formula; system; method; remark; ²⁹Si isotropic hf coupling (Axx + Ayy + Azz)/3 [MHz]; anisotropic part b of the silicon-29 hyperfine interaction (where A∥ = a + 2b) [MHz]
diamond cubic elemental silicon; S_Si-In_Si complex, charge 0, spin 1/2, about C3v symmetry, nucleus: Si with 4 Si at 2.35 to 2.36 Å, 3.86 Å from the atom with the most spin, mean of 3 alike; HSE06 hybrid DFT; "probably depends on the cell's size; the isotropic part lacks core polarization"; -13.4; -0.65